When the point defect v(Ge)^0 in CsGeI3 (R3m, rhombohedral) (relative to the pure elements, supercell of 45 atoms) is calculated with DFT-PBEsol, the defect formation enthalpy ΔHf is 1.09 eV.
We ran PW91 on a neutral O vacancy in delafossite AgInO2 (R-3m) (28-atom cell, from the pure elements) (remark: doubtful: it includes the strain energy of another functional's geometry) and found that its defect formation enthalpy ΔHf is 2.93 eV.
When a neutral Si-on-Ge antisite in Ge3Si3N8 (P-6) (28-atom cell, from the pure elements) is calculated with optB86b-vdW (remark: doubtful: it includes the strain energy of another functional's geometry), the defect formation enthalpy ΔHf is -2.85 eV.
We ran DFT-r2SCAN on the point defect Ir(i)^0 in fcc Ir (relative to the pure elements, supercell of 27 atoms) and found that its defect formation enthalpy ΔHf is 11.33 eV.
We ran DFT-PBE on a neutral Ga vacancy (site 2 of 3) in GaAlSb2 (P3m1) (36-atom cell, from the pure elements) (remark: doubtful: it includes the strain energy of another functional's geometry) and found that its defect formation enthalpy ΔHf is 1.83 eV.
We ran PBE+D3(BJ) on a neutral O interstitial in NbMoSe4 (P-6m2) (24-atom cell, from the pure elements) and found that its defect formation enthalpy ΔHf is -0.67 eV.
When the point defect v(O)^0 (4-fold site) in SnSiO4 (Cmmm, orthorhombic) (relative to the pure elements, supercell of 24 atoms) is calculated with DFT (LDA) (remark: doubtful: it includes the strain energy of another functional's geometry), the defect formation enthalpy ΔHf is 4.25 eV.
We ran PET-OMat-S (machine-learned potential) on the point defect v(N)^0 (site 2 of 2) in Hf4CN3 (R-3m, rhombohedral) (relative to the pure elements, supercell of 32 atoms) and found that its defect formation enthalpy ΔHf is 3.62 eV.
We ran revTPSS on the point defect v(Cd)^0 in Cd4Se3S (P-43m, cubic) (relative to the pure elements, supercell of 32 atoms) (remark: doubtful: it includes the strain energy of another functional's geometry) and found that its defect formation enthalpy ΔHf is 3.14 eV.
We ran DFT-r2SCAN on the point defect Si(i)^0 in Si5GeN8 (Pm, monoclinic) (relative to the pure elements, supercell of 28 atoms) and found that its defect formation enthalpy ΔHf is 6.63 eV.
When the point defect v(Pt)^0 (next to 6 Te) in PtSTe (P-3m1, trigonal) (relative to the pure elements, supercell of 24 atoms) is calculated with DFT-r2SCAN (remark: doubtful: it includes the strain energy of another functional's geometry), the defect formation enthalpy ΔHf is 1.56 eV.
We ran DFT-PBE on the point defect v(N)^0 in Nb2CN (P-3m1, trigonal) ((0001) biaxial strain ε = +2%, 36-atom cell, relative to the pure elements) (remark: doubtful: it includes the strain energy of another functional's geometry) and found that its defect formation enthalpy ΔHf is 2.04 eV.
When the point defect v(Bi)^0 (site 1 of 2) in Bi2Sb2SeTe5 (Cm, monoclinic) (relative to the pure elements, supercell of 30 atoms) is calculated with r2SCAN+rVV10 (remark: doubtful: it includes the strain energy of another functional's geometry), the defect formation enthalpy ΔHf is 2.42 eV.
We ran SevenNet-l3i5+D3(BJ) (machine-learned potential) on the point defect v(Be)^0 (6-fold site) in Be3CS (P3m1, trigonal) (biaxially strained by -1.2% in the (0001) plane (ordered-cell indices), supercell of 35 atoms, chemical potentials of the pure elements) and found that its defect formation enthalpy ΔHf is 1.13 eV.
When the point defect v(O)^0 in stishovite (SiO2) (supercell of 24 atoms, under silicon-rich conditions) is calculated with AM05 (remark: doubtful: it includes the strain energy of another functional's geometry), the defect formation enthalpy ΔHf is 2.38 eV.
We ran SevenNet-0 (machine-learned potential) on the point defect v(Nb)^0 (next to 4 As and 2 P) in Nb2AsP (Imm2, orthorhombic) (+2% equibiaxial strain parallel to (001) ({001} of the underlying tetragonal lattice), 36-atom simulation cell, pure elements as reservoirs) and found that its defect formation enthalpy ΔHf is 1.90 eV.
We ran revPBE on the point defect H(i)^0 in TaNb3 (Fm-3m, cubic) (supercell of 32 atoms, under tantalum-rich conditions) (remark: doubtful: it includes the strain energy of another functional's geometry) and found that its defect formation enthalpy ΔHf is -0.35 eV.
When a neutral Mg vacancy (site 2 of 2) in Mg2CdZn3O6 (R3) (24-atom cell, from the pure elements) is calculated with PET-OMat-S+D3(BJ) (machine-learned potential), the defect formation enthalpy ΔHf is 8.67 eV.
We ran PET-OMAD-S (machine-learned potential) on the point defect Ta(i)^0 in TaNbC (P3m1, trigonal) (relative to the pure elements, supercell of 27 atoms) and found that its defect formation enthalpy ΔHf is 6.38 eV.
When the point defect v(O)^0 (site 1 of 2) in GeSiO4 (C222_1, orthorhombic) (relative to the pure elements, supercell of 24 atoms) is calculated with DFT-r2SCAN (remark: doubtful: it includes the strain energy of another functional's geometry), the defect formation enthalpy ΔHf is 4.19 eV.
When the point defect v(Si)^0 in zinc-blende SiGe (supercell of 32 atoms, under silicon-rich conditions) is calculated with DFT (LDA) (remark: doubtful: it includes the strain energy of another functional's geometry), the defect formation enthalpy ΔHf is 3.05 eV.
When the point defect Ta(i)^0 in TaNb3Se8 (P3m1, trigonal) (relative to the pure elements, supercell of 36 atoms) is calculated with MACE-MPA-0 (machine-learned potential) (remark: doubtful: it includes the strain energy of another functional's geometry), the defect formation enthalpy ΔHf is 0.46 eV.
We ran DFT-PBE on the point defect O(i)^0 in LiAg2 (P-3m1, trigonal) (supercell of 27 atoms, under lithium-rich conditions) (remark: doubtful) and found that its defect formation enthalpy ΔHf is -2.84 eV.
When the point defect v(O)^0 (site 3 of 4) in Y2TaNbO8 (C2, monoclinic) (relative to the pure elements, supercell of 24 atoms) is calculated with SevenNet-0 (machine-learned potential), the defect formation enthalpy ΔHf is 6.50 eV.